1. tetragonal H4Li4Sn (I4/m), lattice fixed to that of Li4VH4: DFT (LDA) electronic density of states near the Fermi level (within about 0.2 eV) 0.168 states/eV per atom
2. Mn2Ni4CdGa (R-3m): vdW-DF-cx electronic density of states near the Fermi level (within about 0.2 eV) 0.741 states/eV per atom, spin polarisation near the Fermi level -36.76 %, largest single-site spin moment (m_max) 3.431 μ_B
3. tetragonal B2Ir3Pt3Zr2 (P4mm): DFT-PBE electronic density of states near the Fermi level (within about 0.2 eV) 0.407 states/eV per atom
4. O4TiV, ultrathin sheet, uniaxial strain of -0.75% in the sheet plane, transverse to the shortest primitive vector: WC electronic density of states near the Fermi level (within about 0.2 eV) 0.575 states/eV per atom, spin polarisation near the Fermi level 99.99 %, largest single-site spin moment (m_max) 0.761 μ_B